PBEsol run on low-cristobalite SiO2(101) (single-silanol coverage: 4.9 nm⁻²), band of the bend of OH bonded to Si (mixed with the Si-O stretch of OH bonded to Si; motion of the slab's own bonds; the higher in wavenumber of 2 such; 2 modes per cell) at the reacting site before the step O-SiMe3* + Sn(NMe2)4 → O-Sn(NMe2)3* + SiMe3(NMe2) (earlier: SiMe3(NMe2) binds at O-H and loses NMe2 as HNMe2), 1.6 nm² supercell (remark: not checked against measurements; rough, from few k-points) finished: infrared intensity (per cell, summed over both in-plane directions) = 170 km/mol
PBEsol run on amorphous InGaZnO4 with 6.9 OH per nm², band of the rock of CH3 bonded to Al (2 modes per cell) at the reacting site after the step O-H* + O-AlMe2* → (O)2AlMe* + CH4 (earlier: AlMe3 monomer binds at O-H and loses Me as CH4), 1.2 nm² cell (remark: not checked against measurements; one small patch, and a learned potential made the glass; another conformer than in r2SCAN+rVV10; the product may have lower forms; rough, from few k-points) finished: infrared intensity (per cell, summed over both in-plane directions) = 250 km/mol